At the PBEsol level, a Cd atom occupying an Ag lattice site in Ag3Se8SnY3 (R-3m) (1 out of 6) shows an electronic DOS in a window of about ±0.4 eV centered on the Fermi energy of 0.119 states/eV per atom.
At the WC level, PdPtSc2 (Fm-3m) shows an electronic DOS in a window of about ±0.4 eV centered on the Fermi energy of 0.682 states/eV per atom.
According to HSE12s, an Ag atom occupying a vanadium lattice site (12-fold site) in Se4V5 (I4/m) (1 out of 15) has an electronic DOS in a window of about ±0.4 eV centered on the Fermi energy of 0.441 states/eV per atom.
At the rev-vdW-DF2 level, RuAu2O5 (I4mm) shows an electronic DOS in a window of about ±0.4 eV centered on the Fermi energy of 0.304 states/eV per atom.
According to r2SCAN+D3(BJ), HfO8Ti2W (C2) has an electronic DOS in a window of about ±0.4 eV centered on the Fermi energy of 0.355 states/eV per atom, an electron spin polarization in an energy window around E_F of 81.24 % and a largest on-site spin moment of 0.596 Bohr magnetons.
At the HSEsol level, a neutral Ca vacancy in Au2Ca (Imma) (24 atoms/cell) shows an electronic DOS in a window of about ±0.4 eV centered on the Fermi energy of 0.263 states/eV per atom.
At the BEEF-vdW level, a Ni atom occupying a Pd lattice site (site 2 of 5) in AuBi3Pd12 (P4/mmm) (1 out of 24) shows an electronic DOS in a window of about ±0.4 eV centered on the Fermi energy of 0.589 states/eV per atom.
At the SG4 level, a neutral Ir vacancy (site 1 of 2) in NbWIr6 (P-6m2) (24-atom cell) shows an electronic DOS in a window of about ±0.4 eV centered on the Fermi energy of 0.499 states/eV per atom.
At the r2SCAN+rVV10 level, a Fe atom occupying a Co lattice site (next to 11 Co and 1 Si) in Co8Si (I4/mmm) (1 out of 24) shows an electronic DOS in a window of about ±0.4 eV centered on the Fermi energy of 0.762 states/eV per atom, an electron spin polarization in an energy window around E_F of -62.11 %, a total spin magnetic moment of the cell of 42.74 Bohr magnetons and a largest on-site spin moment of 2.860 Bohr magnetons.
According to HSE06, a Ru atom occupying a Ta lattice site in tantalum disilicide (P3112) (1 out of 9) has an electronic DOS in a window of about ±0.4 eV centered on the Fermi energy of 0.209 states/eV per atom.
According to SOGGA11, As2PSb3Sc6 (C2/m) has an electronic DOS in a window of about ±0.4 eV centered on the Fermi energy of 0.228 states/eV per atom and a ΔH_mix relative to Sc2AsSb (R-3m) and Sc2PSb (R-3m) of 1.638 meV/atom.
According to r2SCAN+D3(BJ), MoNbS3Se (P1) has an electronic DOS in a window of about ±0.4 eV centered on the Fermi energy of 0.527 states/eV per atom.
According to r2SCAN, an In atom occupying a Si lattice site (site 1 of 2) in C4HfSi2W (P3m1) (1 out of 8) has an electronic DOS in a window of about ±0.4 eV centered on the Fermi energy of 0.322 states/eV per atom.
According to HSE06, Al7Cu (P1) has an electronic DOS in a window of about ±0.4 eV centered on the Fermi energy of 0.299 states/eV per atom.
At the PBEsol level, Ag2Ca3P4Zn2 (P-3m1) shows an electronic DOS in a window of about ±0.4 eV centered on the Fermi energy of 0.103 states/eV per atom.
According to LDA, Cd4HgO5 (C2/m) has an electronic DOS in a window of about ±0.4 eV centered on the Fermi energy of 0.337 states/eV per atom.